{"compound": "Rh2CuInB", "space_group": "P4/mmm", "method": "MACE-MPA-0 (machine-learned potential)", "isotropic shear modulus μ (Hill approximation) [GPa]": 57.70, "VRH Young's modulus [GPa]": 156.0, "elastic stiffness coefficient c11 [GPa]": 322.6, "elastic stiffness coefficient c12 [GPa]": 139.7, "elastic stiffness coefficient c13 [GPa]": 97.70, "elastic stiffness coefficient c33 [GPa]": 276.5}
{"compound": "monoclinic Ag2Au2SnPbO4", "space_group": "C2", "system": "(001)-plane biaxial strain: -0.5%", "method": "hybrid DFT (HSE06)", "computed minimum direct band gap [eV]": 1.790}
{"compound": "tetragonal CdS", "space_group": "P42/mnm", "method": "GAM", "ε(0)": 9.7, "lab value": "CdS (P63mc): static permittivity = 9.4 (low frequency)"}
{"compound": "orthorhombic WO2F2", "space_group": "Cmcm", "method": "DFT (LDA)", "volume [Å^3/atom]": 12.0}